Computed values

Calculations on Co19Ir5 (P-6m2) with r2SCAN yield a net magnetic moment of 1.63 μB per atom. Calculations on the (20-1) face of Zn6In5GaAs6Te6 (P1) with r2SCAN+rVV10 yield a surface energy of 0.65 J/m². With r2SCAN, we obtain for Sr3Sn (Pnma) a largest atomic moment of 0.08 μB, a magnetisation of 0.00 T and a lead of parallel spins over the best other order of -30 meV per magnetic atom. With r2SCAN, we obtain for the (011) face of KCuZrSe3 (Cmcm) a surface energy of 0.39 J/m². With r2SCAN, we obtain for Ag3CrF6 (R-3) an energy above competing phases of 7 meV/atom. Calculations on Cs11Sb3O13 (P1) with r2SCAN yield a net magnetic moment of 0.00 μB per atom. With r2SCAN, we obtain for MgB2C2 (Pnma) a net magnetic moment of 0.00 μB per atom. With r2SCAN, we obtain for Ti2CoAl3 (R-3m) a bulk modulus of 120 GPa. Calculations on Rb2PrTe2Br (P-3m1) with r2SCAN+rVV10, without spin-orbit coupling, averaged at 300 K, over all directions yield a mean hole mass of 0.70 mₑ. Calculations on Hf6NiPd (Pm-3) with r2SCAN yield a volume of 19.3 Å³ per atom. With G0W0@r2SCAN, we obtain for BeAl2SiN4 (Pmn21) a calculated least direct gap by G0W0 with spin-orbit coupling of 7.26 eV and a calculated excess of the least direct gap over the band gap by G0W0 with spin-orbit coupling of 0.02 eV. Calculations on the (101) face of strontium zirconium selenide (Pnma) with r2SCAN yield a surface energy of 0.48 J/m². With r2SCAN+rVV10, we obtain for Cs2As6Te (P1) a density of 4.05 g/cm³, an energy above competing phases of 97 meV/atom and a cohesive energy of 2.84 eV/atom. With HSE06, we obtain for LiV6O7 (R-3) a calculated band gap of 0.81 eV. Calculations on LiLaTe2 (R-3m) with r2SCAN+rVV10 yield a mean surface energy of the equilibrium shape of 0.41 J/m², a flatness of the equilibrium shape of 1.71, an elongation of the equilibrium shape of 1, a sphericity of the equilibrium shape of 0.84 and a formation energy of a 5 nm particle of -1.472 eV per atom. Calculations on KSc2TiO4 (R-3m) (no spin) with r2SCAN yield a formation energy of -2.91 eV per atom.